transition-state theory on rev-vdW-DF2//r2SCAN+rVV10 (no better than guessing on published processes) run on bare W(110) as against amorphous SiO2 with 4.1 × 10¹⁴ OH/cm², initial uptake of HfI4 after the inhibitor 3-hexyne (100 Pa; a layer with a one-molecule gap in each cell wherever it stays), P_prec = 10 Pa (remark: this method missed its lab check on sticking probabilities; first steps on ideal surfaces, not a film's selectivity; one patch of a glass that a learned potential made; the reference surface relaxed to a lower form; the slab has a lower form; this approach missed its lab check on selectivity; uptake on W(110) may be too high) finished: log10 of the uptake rate ratio of W(110) to SiO2 at 150 °C = 0.0, log10 of the uptake rate ratio of W(110) to SiO2 at 250 °C = 0.0